Computed values

formula; system; theory; remark; net QTAIM charge per unit area of the lower Mo2N [e/nm²]; net Bader charge of the upper Mo normalised to interface area [e/nm²]
the Mo2N (fcc metal with ordered N in half of its octahedral holes)(001) / bcc Mo(110) junction; listed from the bottom up, matched at 3:8 surface cells, strained by up to 2.4%, each crystal's close-packed rows turned from the last one's by 8°; r2SCAN; an idealized interface; -1.4; 1.4